DFT results

r2SCAN predicts that triclinic La4FeAl (space group P-1) has an aluminum 3p occupation number per atom of 2.1 and a barycentre of the filled part of the Al 3p band referenced to the Fermi energy of -1.20 eV.

r2SCAN predicts that Ga2Mo3O12 (space group Pbcn) has an oxygen 2p occupation number per atom of 4.8 and a normalized first moment of the occupied O 2p projected density of states about the VBM of -1.94 eV.

r2SCAN predicts that monoclinic Sr2Mg2P3 (space group C2/m) has a phosphorus 3p occupation number per atom of 4.8 and a normalized first moment of the occupied P 3p projected density of states about the VBM of -2.37 eV.

r2SCAN+rVV10 predicts that Y3InTe2 (space group Immm) has an yttrium 4d occupation number per atom of 2.1, a barycentre of the filled part of the Y 4d band referenced to the Fermi energy of -2.66 eV, an indium 5s occupation number per atom of 1.2, a barycentre of the filled part of the In 5s band referenced to the Fermi energy of -5.52 eV, an indium 5p occupation number per atom of 2.6 and a barycentre of the filled part of the In 5p band referenced to the Fermi energy of -1.27 eV.

r2SCAN gives orthorhombic MnFe2Pd5 (space group Pbam) a manganese 3d occupation number per atom of 5.4, a barycentre of the filled part of the Mn 3d band referenced to the Fermi energy of -3.30 eV, an iron 3d occupation number per atom of 6.4, a barycentre of the filled part of the Fe 3d band referenced to the Fermi energy of -3.86 eV, a palladium 4d occupation number per atom of 9.4 and a barycentre of the filled part of the Pd 4d band referenced to the Fermi energy of -3.21 eV.

r2SCAN predicts that tetragonal SrCa4Zn (space group P4/mmm) has a zinc 3d occupation number per atom of 10 and a barycentre of the filled part of the Zn 3d band referenced to the Fermi energy of -7.12 eV.

r2SCAN predicts that rhombohedral Hf2SnP (space group R3m) has a phosphorus 3p occupation number per atom of 3.6 and a barycentre of the filled part of the P 3p band referenced to the Fermi energy of -4.72 eV.

r2SCAN gives La2Rh3AgSn4 (space group P-4m2) a silver 4d occupation number per atom of 9.7, a barycentre of the filled part of the Ag 4d band referenced to the Fermi energy of -5.42 eV, a tin 5s occupation number per atom of 1.3, a barycentre of the filled part of the Sn 5s band referenced to the Fermi energy of -7.76 eV, a tin 5p occupation number per atom of 2.7 and a barycentre of the filled part of the Sn 5p band referenced to the Fermi energy of -2.83 eV.

r2SCAN+rVV10 predicts that rhombohedral Cu4GaTe5 (space group R3m) has a copper 3d occupation number per atom of 9.7, a barycentre of the filled part of the Cu 3d band referenced to the Fermi energy of -2.70 eV, a gallium 4s occupation number per atom of 1.2, a barycentre of the filled part of the Ga 4s band referenced to the Fermi energy of -7.42 eV, a gallium 4p occupation number per atom of 1.9 and a tellurium 5s occupation number per atom of 1.8.

r2SCAN gives monoclinic Ac5Nb2O12 (space group C2/m) an oxygen 2p occupation number per atom of 4.7 and a normalized first moment of the occupied O 2p projected density of states about the VBM of -3.91 eV.

r2SCAN predicts that cubic MgVRuRh (space group F-43m) has a vanadium 3d occupation number per atom of 3.8, a barycentre of the filled part of the V 3d band referenced to the Fermi energy of -2.70 eV, a ruthenium 4d occupation number per atom of 7.6, a barycentre of the filled part of the Ru 4d band referenced to the Fermi energy of -2.71 eV, a rhodium 4d occupation number per atom of 8.4 and a barycentre of the filled part of the Rh 4d band referenced to the Fermi energy of -3.36 eV.

r2SCAN predicts that orthorhombic Ca2Co2Rh2IrB4 (space group Fmmm) has a boron 2p occupation number per atom of 2.6 and a barycentre of the filled part of the B 2p band referenced to the Fermi energy of -3.96 eV.